Computed values

compound & case & method & remark & result \\
\hline
HfF$_4$/amorphous SiO$_2$ adsorption system, dried surface with strained, exposed silicon and 1.4 free OH per nm² & coverage 0.69 per nm², reacted: split into HfF2 (on O) and 2 × F (on Si), 2 Hf-F bonds opened & RPBE-D3//r2SCAN+rVV10 & the same calculation in r2SCAN+rVV10 missed its lab check; one small patch, and a learned potential made the glass; the surface is metastable, as it has a lower form; other products may be lower & reactive adsorption energy from the gas (negative if exothermic) -3.95 eV \\
a-InGaZnO$_4$ (low density, 5.53 g/cc) & O atom (bonded to 3 In; 2.91 Å from the defect) at an O vacancy holding one H (charge +1; as H on metal; the missing O was bonded to 3 In and 1 Ga; nearest metals Ga at 1.9 Å, In at 2.2 Å, In at 2.4 Å, In at 2.6 Å and Zn at 3.3 Å) & LAK on r2SCAN geometries & such values missed their lab check; a learned potential made the glass; includes a lasting rearrangement of the glass & ¹⁷O QCC (C_Q) 4.74 MHz \\